DFT results

## clean (110)-oriented GaP surface, reaction PH3(g) → PH2* + H* (dissociative adsorption; PH2 goes to the Ga atom and H to the P atom) at two bonded surface atoms (bare Ga and bare P), computational cell spanning 1.25 nm^2
transition-state theory on rev-vdW-DF2//r²SCAN+rVV10 results
remark: r2SCAN+rVV10 missed its lab check on barriers
log10 of the reaction rate per free site (s⁻¹) from the gas phase at 1 Torr and 400 °C: -0.9
log10 of the reaction rate per free site (s⁻¹) from the gas phase at 1 Torr and 550 °C: -0.2
log10 of the reaction rate per free site (s⁻¹) from the gas phase at 1 Torr and 700 °C: 0.3
log10 of the first-order rate constant in s⁻¹ for barrier crossing from the adsorbed state at 400 °C: 4.2
log10 of the first-order rate constant in s⁻¹ for barrier crossing from the adsorbed state at 550 °C: 5.7
log10 of the first-order rate constant in s⁻¹ for barrier crossing from the adsorbed state at 700 °C: 6.8

## Ru(0001) (clean surface), reaction HfCl4 → HfCl3* + Cl* at a full inhibitor layer of iodoethane (bound by EtI → C2H4* + I* + ½ H2; 2.5 per nm²), less one molecule per cell,, 1.57 nm² periodic slab model
r²SCAN+rVV10 results
remark: not checked against measurements; from a constrained structure, not a true saddle
energy of the transition state with respect to the separated reactants: -2.25 eV
surface reaction barrier starting from the adsorbed state: 0.54 eV
shift of the transition-state energy by the inhibitor, inhibited less uninhibited surface, each at its best site: 0.57 eV